crystal  symmetry  theory  shear modulus [GPa]  E [GPa]
Ag2HgSiTe4  I-4  r²SCAN+rVV10  14  38
Cu2PdO4  C2/m  r2SCAN  43  114
TiW4C5  R-3m  r2SCAN  274  661
Li8Ti18N27  P-31m  r2SCAN  101  250
kesterite CZGeS  -  r2SCAN  38  98
Pd2Cu10AgAu11  P-4m2  r2SCAN  38  106
CsHf4Ti2Si10Te2  Pmm2  r²SCAN+rVV10  71  172
Co2Pd  I4/mmm  r2SCAN  89  230
GaTeI  P3m1  r²SCAN+D4  12  29
YAl2Si2  P-3m1  r2SCAN  47  118
Ir3GeSi2  Pnma  r2SCAN  94  246
tetragonal spinel CoV2O4  -  r²SCAN+U  68  182
monoclinic dibarium titanate  -  r2SCAN  32  82
MnGe2O6  Pbcn  r2SCAN  150  376
Ti3Al25  R-3m  r2SCAN  56  143
Ta2V4O9  P-3c1  r2SCAN  68  182
Bi3Pd3O11  Pn-3  r2SCAN  67  175
PdTiO3  R-3  r²SCAN+U  67  180
Zr3SnC  Pm-3m  r2SCAN  23  64
ordered Rb2Li2CuGaSe2.5S1.5  C2  r2SCAN  16  40
Co2NiBe3  P-3m1  r2SCAN  141  342
ZnBeSe2  Pna21  r²SCAN+rVV10  41  103
LiSbO3 (lithium metaantimonate)  C2/m  r2SCAN  44  113
CsZn4Ga5Te3Se9  P1  r²SCAN+rVV10  23  57